{"compound": "tetragonal TiSrO3", "space_group": "I4/mcm", "system": "Tc incorporated on the Ti sublattice, charge -1, spin 1, about C2h symmetry, nucleus: Ti with 6 O at 1.92 to 1.99 Å, 3.9 Å from the atom with the most spin, mean of 2 alike", "method": "DD-PBE0 on HSE06 geometries", "remark": "hardly checked against measurements for such a metal; some of the distortion may be the host's own", "isotropic HFCC of titanium-47 [MHz]": 1.34, "dipolar hyperfine constant T for ⁴⁷Ti (A∥ = a_iso + 2T) [MHz]": -0.17}
{"compound": "beta-Si3N4", "space_group": "P6_3/m", "system": "Ti incorporated on the Si sublattice adjacent to Mg incorporated on the Si sublattice, charge -1, spin 1/2, about C1 symmetry, nucleus: Ti with 4 N at 1.77 to 1.91 Å, part of the defect, 4.59 Å from the atom with the most spin", "method": "r2SCAN on HSE06 geometries", "remark": "transition-metal guests' couplings missed their lab check; in a test radical the isotropic part was over 25% off the all-electron value", "isotropic HFCC of titanium-47 [MHz]": 0.16, "dipolar hyperfine constant T for ⁴⁷Ti (A∥ = a_iso + 2T) [MHz]": -0.03}
{"compound": "anatase TiO2", "space_group": "I41/amd", "system": "Y on Ti's site next to Y on Ti's site, charge -1, spin 1/2, about C1 symmetry, nucleus: Ti with 6 O at 1.84 to 2.05 Å, 2.05 Å from the atom with the most spin", "method": "hybrid DFT (HSE06)", "isotropic HFCC of titanium-47 [MHz]": 3.53, "dipolar hyperfine constant T for ⁴⁷Ti (A∥ = a_iso + 2T) [MHz]": -0.20, "nuclear quadrupole coupling constant CQ of ⁴⁷Ti [MHz]": 26.1, "EFG asymmetry parameter η": 0.74, "∫(ρ↑ − ρ↓) dV over the atom's Voronoi cell [electrons]": -0.026, "PAW-sphere s spin population of the atom [electrons]": -0.001}
{"compound": "monoclinic ZrO2", "space_group": "P2_1/c", "system": "Ti incorporated on the Zr sublattice adjacent to N incorporated on the O sublattice, charge 0, spin 1/2, on the O site with 3 Zr at a mean 2.09 Å, about C1 symmetry, nucleus: Ti with 6 O at 1.86 to 2.35 Å and 1 N at 1.96 Å, part of the defect, 1.96 Å from the atom with the most spin", "method": "PBEsol on HSE06 geometries", "remark": "transition-metal guests' couplings missed their lab check; this charge is never the stable one; much of the isotropic part may be the PAW potential's error; the orbital term is left out, and may be large", "isotropic HFCC of titanium-47 [MHz]": 3.36}
{"compound": "ordered Hf0.5Zr0.5O2", "space_group": "Pc", "system": "Ti incorporated on the Hf sublattice adjacent to La incorporated on the Hf sublattice, polar orthorhombic phase, Hf and Zr in alternate (001) planes, charge 0, spin 1/2, about C1 symmetry, nucleus: Ti with 7 O at 1.86 to 2.40 Å, part of the defect, 2.16 Å from the atom with the most spin", "method": "PBEsol on HSE06 geometries", "remark": "transition-metal guests' couplings missed their lab check; a lower, rearranged state exists; much of the isotropic part may be the PAW potential's error; the orbital term is left out, and may be large", "isotropic HFCC of titanium-47 [MHz]": 2.90}
{"compound": "AlN", "system": "Ti incorporated on the Al sublattice adjacent to Sc incorporated on the Al sublattice, charge -1, spin 1, about Cs symmetry, nucleus: Ti with 4 N at 2.03 to 2.22 Å, part of the defect and with the most spin", "method": "DD-PBE0 on HSE06 geometries", "remark": "transition-metal guests' couplings missed their lab check; much of the isotropic part may be the PAW potential's error; the orbital term is left out, and may be large", "isotropic HFCC of titanium-47 [MHz]": 23.3}
{"compound": "polar orthorhombic HfO2", "space_group": "Pca2_1", "system": "Ti incorporated on the Hf sublattice adjacent to Mg incorporated on the Hf sublattice, charge -1, spin 1/2, about C1 symmetry, nucleus: Ti with 7 O at 1.78 to 2.52 Å, part of the defect, 3.53 Å from the atom with the most spin", "method": "r2SCAN on HSE06 geometries", "remark": "transition-metal guests' couplings missed their lab check; this charge is never the stable one; the electron may be partly the host's own; in a test radical the isotropic part was over 25% off the all-electron value", "isotropic HFCC of titanium-47 [MHz]": 0.09, "dipolar hyperfine constant T for ⁴⁷Ti (A∥ = a_iso + 2T) [MHz]": -0.08}
{"compound": "monoclinic Ga2O3", "system": "H interstitial adjacent to Ti incorporated on the Ga sublattice, charge +1, spin 1/2, on the Ga site with 6 O at a mean 2.00 Å, about C1 symmetry, nucleus: Ti with 6 O at 1.95 to 2.21 Å, part of the defect and with the most spin", "method": "hybrid DFT (HSE06)", "remark": "transition-metal guests' couplings missed their lab check; much of the isotropic part may be the PAW potential's error; the orbital term is left out, and may be large", "isotropic HFCC of titanium-47 [MHz]": 45.0}